Computed values

* MnNi3 (Pmmn): r²SCAN magnetic moment at the Mn site 3.55 Bohr magnetons; vs lab value: MnNi3 (Cu3Au type, ordered, Pm-3m): ordered moment 3.18 μB (for Mn, 298 K, neutron diffraction)
* Na4Sc3CrSe8 (R-3m): r²SCAN Curie–Weiss temperature -31 K
* C8H11N3O6S (P-1): r2SCAN+rVV10 EFG tensor eigenvalue V_zz for S -1.67 ×10²¹ V/m², EFG asymmetry (S) 0.72, magnitude of the S quadrupole coupling constant 2.80 MHz, highest nuclear quadrupole resonance frequency of sulfur 1.51 MHz
* Rb2TlV2F7 (I4/mmm): r2SCAN+U effective mass of electrons in the (001) plane 0.47 m₀
* SnNb2F11 (Ibam): r²SCAN F 2p orbital occupancy per atom 5.5, centre of gravity of the occupied F 2p states with respect to the Fermi energy -6.74 eV
* RhAu2Zn8 (C2/m): r²SCAN interband part of Im ε(ω) at a photon energy of 0.5 eV 100, interband part of Im ε(ω) at a photon energy of 0.75 eV 59, interband part of Im ε(ω) at a photon energy of 1 eV 35, interband part of Im ε(ω) at a photon energy of 1.25 eV 25, interband part of Im ε(ω) at a photon energy of 1.5 eV 22, interband part of Im ε(ω) at a photon energy of 2 eV 15
* MgHgTe2 (P3m1): r2SCAN+rVV10 shifted to the HSE06 gap ordinary index n_o at 589 nm (E ⊥ c) 4.08, refractive index n in the crystallographic c direction at λ = 589 nm 4.91
* Na2BaTiSe4 (I-42m): r2SCAN+rVV10 shifted to the HSE06 gap long-wavelength index of refraction 2.28, electronic dielectric constant 5.20, refractive index n (λ = 589 nm) 2.47, Δn(λ → ∞) 0.010, birefringence at 589 nm 0.007, threshold energy for direct absorption of 1 per micrometer 2.70 eV
* Ba4Te3S (P2/c): r2SCAN+rVV10 electron effective mass 0.41 m₀
* AgVWO6 (P-31c): r²SCAN bulk modulus divided by modulus of rigidity 2.90, longitudinal wave velocity 4.46 km/s, transverse sound velocity 2.17 km/s, Debye sound velocity v_D 2.44 km/s, characteristic Debye temperature Θ 316 K, minimum lattice thermal conductivity 0.93 W/(m·K)
* CoRh4Ir4 (I4/mmm): r²SCAN NN Co–Rh separation 2.65 angstrom, distance between nearest iridium atoms 2.66 angstrom
* TlCuScCl6 (C2): r2SCAN+U+rVV10 calculated E_g (direct) 1.27 eV, calculated E_gap with SO coupling 1.20 eV